We ran r2SCAN+rVV10 on ZrO2:Ca (Pca2₁, 3.12% cation-site substitution, 1.56% of O sites vacant for charge balance) (Zr31CaO63 SQS (one configuration), (001) film strained biaxially by -1%, collective polarization reversal with role reversal of polar and spacer layers) (remark: not checked against measurements) and found that its transition-state energy for polarization switching, relative to the initial polar state is 44.2 meV per formula unit, its reaction energy of polarization switching, E_final − E_initial, without dopant rearrangement is 21.3 meV per formula unit and its Psp (half the switching charge along c) is 52.1 μC cm⁻².

When wurtzite Al0.75Sc0.25N in which Zn replaces 2.08% of the cations and O replaces 2.08% of the anions (unstressed, one Al35Sc12ZnN47O SQS, +P to −P along the lowest unconstrained path located, 48 f.u. switched) is calculated with GGA-PBEsol (remark: not checked against measurements), the transition-state energy for polarization switching, relative to the initial polar state is 73.6 meV per formula unit.

We ran GGA-PBEsol on ZrO2:Mg (Pca2₁, 3.12% cation-site substitution, 1.56% of O sites vacant for charge balance) (0% biaxially strained (001) film, disorder represented by a single Zr31MgO63 SQS, concerted polarization flip along the tetragonal pathway) (remark: not checked against measurements) and found that its transition-state energy for polarization switching, relative to the initial polar state is 32.1 meV per formula unit, its reaction energy of polarization switching, E_final − E_initial, without dopant rearrangement is 7.1 meV per formula unit and its Psp (half the switching charge along c) is 50.1 μC cm⁻².

We ran r2SCAN+rVV10 on polar orthorhombic HfO2 (Pca2₁) with N on 6.25% of anion sites, charge-compensated by vacancies on 3.12% of O sites (free of stress, Hf32O58N4 per cell, coherent 180° polarization switching through the tetragonal (t) phase) (remark: not checked against measurements; the tetragonal structure is distorted) and found that its transition-state energy for polarization switching, relative to the initial polar state is 34.0 meV per formula unit, its reaction energy of polarization switching, E_final − E_initial, without dopant rearrangement is 9.3 meV per formula unit and its Psp (half the switching charge along c) is 41.4 μC cm⁻².

We ran r2SCAN+rVV10 on Hf0.5Zr0.5O2:Ga (Pca2₁, 6.25% cation-site substitution, 1.56% of O sites vacant for charge balance) (uniform cation-plane-crossing switching path through Pbcm (oxygen crosses), (001) film, ε_biax = -3%, one quasirandom Hf15Zr15Ga2O63 cell) (remark: not checked against measurements) and found that its transition-state energy for polarization switching, relative to the initial polar state is 100.9 meV per formula unit, its reaction energy of polarization switching, E_final − E_initial, without dopant rearrangement is 10.1 meV per formula unit and its Psp (half the switching charge along c) is 69.1 μC cm⁻².

We ran HSE06 on r2SCAN+rVV10 geometries on wurtzite AlN alloyed with Zn and Si at 8.33% and 8.33% of the cation sites, respectively (unstressed, one Al40Zn4Si4N48 SQS, +P to −P along the lowest unconstrained path located, 48 f.u. switched) (remark: not checked against measurements) and found that its transition-state energy for polarization switching, relative to the initial polar state is 86.6 meV per formula unit.

We ran r²SCAN on wurtzite AlN with Gd on 8.33% of the cation sites ((0001) film at 0% biaxial strain, one quasi-random Al44Gd4N48 cell, uniform polarization reversal through the layered hexagonal structure) (remark: not checked against measurements) and found that its transition-state energy for polarization switching, relative to the initial polar state is 428.2 meV per formula unit and its reaction energy of polarization switching, E_final − E_initial, without dopant rearrangement is 0.8 meV per formula unit.

When polar orthorhombic (Pca21) HfO2 with Mg on 3.12% of the cation sites and compensating vacancies on 1.56% of the O sites ((111) film at -1% biaxial strain, one quasi-random Hf31MgO63 cell, lowest unconstrained path found for polarization reversal in 32 formula units) is calculated with r2SCAN+rVV10 (remark: not checked against measurements), the transition-state energy for polarization switching, relative to the initial polar state is 38.4 meV per formula unit.

We ran HSE06 on r2SCAN+rVV10 geometries on polar orthorhombic (Pca21) HfO2 with Lu on 12.5% of the cation sites and Ta on 12.5% of the cation sites (stress-free, one Hf24Lu4Ta4O64 SQS, homogeneous ferroelectric reversal along the tetragonal-mediated path) (remark: not checked against measurements) and found that its transition-state energy for polarization switching, relative to the initial polar state is 62.7 meV per formula unit.

We ran HSE06 on r2SCAN+rVV10 geometries on In-substituted wurtzite AlN (16.7% cation-site substitution) ((0001) thin film, in-plane biaxial strain -1%, one Al40In8N48 quasirandom supercell, homogeneous ferroelectric switching along the path through the planar h-BN-like configuration) (remark: not checked against measurements) and found that its transition-state energy for polarization switching, relative to the initial polar state is 578.4 meV per formula unit.

When Hf0.5Zr0.5O2:Co (Pca2₁, 3.12% cation-site substitution, 1.56% of O sites vacant for charge balance) (stress-free, one Zr16Hf15CoO63 SQS, homogeneous ferroelectric reversal along the tetragonal-mediated path) is calculated with LDA (remark: not checked against measurements), the transition-state energy for polarization switching, relative to the initial polar state is 43.0 meV per formula unit, the reaction energy of polarization switching, E_final − E_initial, without dopant rearrangement is 9.9 meV per formula unit and the Psp (half the switching charge along c) is 52.3 μC cm⁻².

We ran r²SCAN on Hf0.5Zr0.5O2:Y (Pca2₁, 6.25% cation-site substitution, 1.56% of O sites vacant for charge balance) (Hf15Zr15Y2O63 SQS (one configuration), (001) film strained biaxially by -3%, collective polarization reversal with role reversal of polar and spacer layers) (remark: not checked against measurements) and found that its transition-state energy for polarization switching, relative to the initial polar state is 54.9 meV per formula unit, its reaction energy of polarization switching, E_final − E_initial, without dopant rearrangement is 25.8 meV per formula unit and its Psp (half the switching charge along c) is 56.2 μC cm⁻².

We ran r2SCAN+rVV10 on wurtzite GaN with In on 8.33% of the cation sites (stress-free, one quasi-random Ga44In4N48 cell, uniform polarization reversal through the layered hexagonal structure) (remark: not checked against measurements) and found that its transition-state energy for polarization switching, relative to the initial polar state is 472.6 meV per formula unit, its reaction energy of polarization switching, E_final − E_initial, without dopant rearrangement is 0.0 meV per formula unit and its Psp (half the switching charge along c) is 131.4 μC cm⁻².

We ran LDA on wurtzite-type AlN with charge-balanced vacancy concentrations of 4.17% on the cation sublattice and 4.17% on the N sublattice (unstressed, Al46N46 simulation cell, polarization switching of 48 f.u. along the lowest unconstrained path identified) (remark: not checked against measurements) and found that its transition-state energy for polarization switching, relative to the initial polar state is 54.5 meV per formula unit.

When polar orthorhombic HfO2 with Si substituting for 6.25% of the cations (Hf30Si2O64 SQS (one configuration), (111) film strained biaxially by -1%, collective polarization reversal with role reversal of polar and spacer layers) is calculated with GGA-PBEsol (remark: not checked against measurements; another path to the same state is lower), the transition-state energy for polarization switching, relative to the initial polar state is 35.1 meV per formula unit.

When Hf0.5Zr0.5O2:La (Pca2₁, 6.25% cation-site substitution, 1.56% of O sites vacant for charge balance) (-2% biaxially strained (111) film, disorder represented by a single Hf15Zr15La2O63 SQS, concerted polarization flip along the tetragonal pathway) is calculated with GGA-PBEsol (remark: not checked against measurements), the transition-state energy for polarization switching, relative to the initial polar state is 55.6 meV per formula unit, the reaction energy of polarization switching, E_final − E_initial, without dopant rearrangement is 47.5 meV per formula unit and the Psp (half the switching charge along c) is 48.0 μC cm⁻².

We ran LDA on polar orthorhombic (Pca21) ZrO2 with Gd on 6.25% of the cation sites and compensating vacancies on 1.56% of the O sites ((001) film at +2% biaxial strain, one quasi-random Zr30Gd2O63 cell, lowest unconstrained path found for polarization reversal in 32 formula units) (remark: not checked against measurements; the path passes a structure below both polar states) and found that its transition-state energy for polarization switching, relative to the initial polar state is 13.3 meV per formula unit.

When wurtzite-type GaN ((0001) film, 0% biaxial strain, homogeneous polarization switching via the h-BN-like structure) is calculated with GGA-PBEsol (remark: not checked against measurements), the transition-state energy for polarization switching, relative to the initial polar state is 559.0 meV per formula unit.

We ran GGA-PBEsol on Y-substituted wurtzite Al0.67Sc0.33N (8.33% cation-site substitution) ((0001) thin film, in-plane biaxial strain 0%, one Al28Sc16Y4N48 quasirandom supercell, homogeneous ferroelectric switching along the path through the planar h-BN-like configuration) (remark: not checked against measurements) and found that its transition-state energy for polarization switching, relative to the initial polar state is 179.3 meV per formula unit and its reaction energy of polarization switching, E_final − E_initial, without dopant rearrangement is 3.9 meV per formula unit.

When polar orthorhombic (space group No. 29) ZrO2 co-substituted with Al (3.12% of cation sites) and Gd (3.12% of cation sites) plus compensating O-site vacancies (1.56% of O sites) (all stresses relaxed to zero, one SQS model Zr30AlGdO63, homogeneous (not domain-wall) switching with polar and spacer layers swapped) is calculated with LDA (remark: not checked against measurements), the transition-state energy for polarization switching, relative to the initial polar state is 26.1 meV per formula unit, the reaction energy of polarization switching, E_final − E_initial, without dopant rearrangement is 23.2 meV per formula unit and the Psp (half the switching charge along c) is 47.3 μC cm⁻².

We ran r²SCAN on wurtzite AlN with Zn on 16.7% of the cation sites and V on 8.33% of the cation sites (stress-free, one quasi-random Al36Zn8V4N48 cell, lowest unconstrained path found for polarization reversal in 48 formula units) (remark: not checked against measurements) and found that its transition-state energy for polarization switching, relative to the initial polar state is 85.4 meV per formula unit.

When polar orthorhombic (space group No. 29) ZrO2 co-substituted with La (3.12% of cation sites) and Gd (3.12% of cation sites) plus compensating O-site vacancies (1.56% of O sites) (stress-free, one Zr30LaGdO63 SQS, homogeneous ferroelectric reversal along the tetragonal-mediated path) is calculated with r2SCAN+rVV10 (remark: not checked against measurements), the transition-state energy for polarization switching, relative to the initial polar state is 37.7 meV per formula unit, the reaction energy of polarization switching, E_final − E_initial, without dopant rearrangement is 28.0 meV per formula unit and the Psp (half the switching charge along c) is 47.3 μC cm⁻².

We ran r²SCAN on the ferroelectric orthorhombic phase of HfO2 with 50% Zr on cation sites, the dopants filling neighbouring cation layers perpendicular to [100] one after another (homogeneous switching, Pca2_1 → Pbcm → Pca2_1 with O crossing the cation planes, stress-free Hf16Zr16O64 cell) (remark: not checked against measurements) and found that its transition-state energy for polarization switching, relative to the initial polar state is 161.7 meV per formula unit, its reaction energy of polarization switching, E_final − E_initial, without dopant rearrangement is 0.0 meV per formula unit and its Psp (half the switching charge along c) is 68.3 μC cm⁻².

When Y-substituted wurtzite Al0.83Sc0.17N (4.17% cation-site substitution) (stress-free, one Al38Sc8Y2N48 SQS, homogeneous ferroelectric reversal along the path through the layered-hexagonal nonpolar reference) is calculated with r2SCAN+rVV10 (remark: not checked against measurements), the transition-state energy for polarization switching, relative to the initial polar state is 161.0 meV per formula unit and the reaction energy of polarization switching, E_final − E_initial, without dopant rearrangement is 0.9 meV per formula unit.